{"formula": "orthorhombic Ga2MoO6(100) surface", "sg": "Pbcn", "xc": "band alignment in G0W0 (on r2SCAN's bands)", "G0W0 ionization potential [eV]": 9.40, "EA (G0W0) [eV]": 6.14}
{"formula": "monoclinic CdTiNb2O8", "sg": "P2", "xc": "r2SCAN", "calculated energy band gap [eV]": 2.95}
{"formula": "tetragonal Pb4InTe5", "sg": "I4/mmm", "xc": "r2SCAN+rVV10", "formation enthalpy [eV per atom]": -0.45}
{"formula": "Mg6Ir", "sg": "Cmcm", "xc": "r2SCAN", "modulus of elasticity in shear [GPa]": 29, "Young modulus [GPa]": 74}
{"formula": "2H-SiC", "sg": "P63mc", "case": "interstitial Li", "xc": "the study of a defect (r2SCAN, against HSE06's band edges)", "defect formation enthalpy at mid-gap EF under the growth conditions most favourable to the defect [eV]": 1.70, "interstitial formation energy at mid-gap (elemental reference) [eV]": 1.53}
{"formula": "orthorhombic UPtZn(112) surface", "sg": "Pnma", "xc": "r2SCAN", "specific surface energy [J m-2]": 1.38}
{"formula": "ScCu4Sn", "sg": "I-4m2", "case": "no spin", "xc": "r2SCAN", "density ρ [g/cm^3]": 7.91, "cohesive energy of the solid [eV per atom]": 4.01, "N(EF) [per eV per atom]": 0.436}
{"formula": "tetragonal RaCaTi2O6", "sg": "P4/mmm", "xc": "HSE06", "formation enthalpy [eV per atom]": -3.14}